Calculated properties

HSE06 predicts that MnGa<sub>2</sub>S<sub>4</sub> (space group P-3m1) (remark: not the ground state; doubtful: it includes the strain energy of another functional's geometry) has a formation energy of -0.90 eV/atom.